{"compound": "hexagonal SrCuAs(10-10) on a hexagonal molybdenum ditelluride (0001) substrate", "method": "r2SCAN+rVV10", "ideal work of separation (W_sep) [J m⁻²]": 0.481, "closest atomic contact across the interface [Å]": 2.47, "interfacial dipole [eV]": -0.515}
{"compound": "cubic aluminum arsenide (110) on an orthorhombic CaNb2O4(100) substrate", "method": "r2SCAN+rVV10", "ideal work of separation (W_sep) [J m⁻²]": 0.949, "closest atomic contact across the interface [Å]": 2.72, "interfacial dipole [eV]": 0.581}